{"compound": "Ti4V4C3N", "space_group": "I4mm", "method": "PBEsol", "computed VBM–CBM gap [eV]": 0.0}